Formula & Space group & System & Theory & Remark & Result \\
\hline
(0001) surface of β-Si3N4 bearing 6.0 NH2 and 6.0 NH per square nanometer & - & band of the Si-N stretch of NH2 bonded to Si (mixed with the motion of the slab's own bonds; 4 modes per cell) at the reacting site before the step Ru(chd)(CO)3 → Ru(chd)(CO)2* + CO (chd = 1,3-cyclohexadiene), 1.5 nm² cell & rev-vdW-DF2 & not checked against measurements & infrared intensity per cell for polarization perpendicular to the surface 78 km/mol \\
polar orthorhombic HfO2 & Pca21, No. 29 & pair made of substitutional titanium on the hafnium site and interstitial oxygen (Ti_Hf–O_i), charge +1, spin 1/2, about C1 symmetry, nucleus: Hf with 7 O at 2.03 to 2.25 Å, 4.61 Å from the atom with the most spin & HSE & this charge is never the stable one; the electron may be partly the host's own & atomic spin population (Voronoi partitioning) 0.001 electrons; atomic d spin population ρ_d (PAW sphere) 0.001 electrons \\
clean c(4×4)β-reconstructed AlAs(001) surface & - & reaction InCl(g) → InCl* (adsorption of a growth species), 1.28 nm² cell & rev-vdW-DF2//r2SCAN+rVV10 & not checked against measurements; a bond of the slab itself opens & ΔE_ads, negative for binding -0.64 eV \\
hydroxylated α-Al2O3(1-102) (4.1 terminal OH/nm², 4.1 bridging OH/nm²) & - & band of the bend of OH bonded to three Al (the highest in wavenumber of 4 such; 2 modes per cell) at the reacting site after the step O-H* + SiMe3(NMe2) → O-SiMe3* + HNMe2, 1.2 nm² cell & rev-vdW-DF2 & such values missed their lab check in r2SCAN+rVV10; the product may have lower forms & ω_harm (intensity-weighted mean) 1226 cm⁻¹ \\
pristine GaN(10-10) & - & etch step *Ga + *NH2 + HBr(g) → *Ga-Br + NH3(g) (HBr turning NH2 into NH3; once the site has reacted with 2 HBr), 0.99 nm² cell & rev-vdW-DF2//r2SCAN+rVV10 & not checked against measurements & E(separated products) − E(separated reactants) 0.25 eV \\
rutile TiO2 & - & substitutional osmium on the titanium site (Os_Ti), charge +2, spin 1, about C2h symmetry, nucleus: Ti with 6 O at 1.84 to 2.09 Å, 3.05 Å from the atom with the most spin, mean of 2 alike & HSE & not checked against measurements & ⁴⁷Ti quadrupolar coupling constant -15.2 MHz; quadrupole asymmetry parameter 0.62 \\
SiH3Cl on Si-terminated TaSi2(10-12) with a preadsorbed CH3O density of 7.9 × 10¹⁴ cm⁻² & - & 1.53 nm² cell & r2SCAN+rVV10//rev-vdW-DF2 & the same calculation in rev-vdW-DF2 missed its lab check on clean surfaces; the surface itself rearranges; an adsorbed state may be short-lived; it may split as it lands; the layer has a lower arrangement that the search missed; the search may have missed a lower arrangement of the layer; may include a further rebuilding of the surface & surface binding energy of the adsorbate, E_b (negative if bound) -0.80 eV; coverage-induced change in adsorption energy from the clean surface (positive if weaker) 0.23 eV \\
short-circuited metal-insulator-metal stack (metal: Mo(110), insulator: wurtzite Al0.67Sc0.33N(0001)) & - & 8 cation planes thick, ordered alloy with zigzag chains of the rarer cation, bcc Mo strained to fit the film, single domain, with 1/3 O added for each outermost cation at its top interface, polarized away from the top interface, at the interface that the polarization points toward & r2SCAN+rVV10 & not checked against measurements; an interface reacted & areal density of contacts between scandium in the film and molybdenum in the electrode 18.1 per nm²; min. contact length (film Sc to electrode Mo) 2.79 Å; average length of interfacial contacts between Sc atoms of the film and Mo atoms of the electrode 3.50 Å \\
aqueous W–N bond scission via acid hydrolysis with H3O⁺ in a WO2(OH)-NHWO2OH cluster representing the oxidized surface of tungsten nitride & - & 3 further explicit waters, etchant at 1 mol/L, hydrolysis & ωB97M-V/SMD//B3LYP-D4 & this method missed its lab check; the metal has fewer neighbors than in many solids, so may react far more easily than its film; the metal may hold too few waters; ωB97M-V's barriers on metals are below measured ones; forms with a further bridge, which can be much lower, were left out & in vacuo electronic energy contribution to the free energy of activation at 25 °C 86.0 kJ mol⁻¹; continuum solvation term of the activation Gibbs energy ΔG‡ at 25 °C -42.2 kJ mol⁻¹; ZPE contribution to ΔG‡ at 25 °C -2.0 kJ mol⁻¹; thermal enthalpy part of the Gibbs energy barrier at 25 °C -2.2 kJ mol⁻¹; entropic component of the activation free energy (−TΔS, 25 °C) 3.5 kJ mol⁻¹ \\
α-cristobalite SiO2(101) with a single-silanol density of 4.9 nm⁻² & - & band of the C-H stretch of CH bonded to two C and Ru (mixed with the antisymmetric C-H stretch of CH3 bonded to C; one mode per cell) at the reacting site after the step O-H* + Ru(EtCp)(dmpd) → O-Ru(dmpd)* + EtCpH (dmpd = 2,4-dimethylpentadienyl), 1.6 nm² cell & rev-vdW-DF2 & such values missed their lab check in r2SCAN+rVV10; the product may have lower forms & harmonic normal-mode frequency 3030 cm⁻¹ \\
amorphous In-Ga oxide (In:Ga = 1:1) & - & In atom (bonded to 6 O at 2.11 to 2.28 Å), defect-free, quenched sample 7 & LAK on r2SCAN geometries & such values missed their lab check, which had only other elements; a learned potential made the glass & nuclear quadrupole interaction constant C_Q(¹¹⁵In) 109 MHz \\
CH3 on CH2CHCH2-precovered Ir(211) (1.8 CH2CHCH2/nm²) & - & 1.09 nm² cell & RPBE//rev-vdW-DF2 & the same calculation in rev-vdW-DF2 missed its lab check on clean surfaces & surface binding energy of the adsorbate, E_b (negative if bound) -1.96 eV; coverage-induced change in adsorption energy from the clean surface (positive if weaker) 0.22 eV \\